Computed values

crystal & system & theory & remark & Hf 4f7/2 core ionization energy (relative to the vacuum level of the surface with no adsorbate, calibrated using one experimental peak) [eV] \\
\hline
hydroxylated monoclinic HfO2(-111), with 2.3 terminal OH and 2.3 bridging OH per nm² & surface Hf atom (bonded to 6 O, and to Cl of the adsorbate; 1.6 Å below the adsorbate-free surface's top heavy atom; one of 2 alike) beside intact adsorbed SOCl2, coverage 0.76 per nm² & PBEsol ΔSCF on r²SCAN+rVV10 geometries & its lab check passed, but had no case like this; partly dissociated, with a bond stretched by over 18%; its calibration, in a metal, may not carry over; at best metastable, as a reacted form is lower; less sure for a transition metal in a compound & 21.15 \\